DFT results

amorphous SiO2 with 4.1 OH per nm², band of the torsion of OH bonded to Si (mixed with the motion of the slab's own bonds; skeletal bend at Si bonded to four O; the higher in wavenumber of 2 such; one mode per cell) at the reacting site after the step O-H* + SiMe3(OEt) → O-SiMe2(OEt)* + CH4, 1.5 nm² cell
functional: rev-vdW-DF2
remark: such values missed their lab check in r2SCAN+rVV10; one small patch, and a learned potential made the glass; the product may have lower forms; less sure, as it couples to atoms that were held
ω_harm: 785 cm-1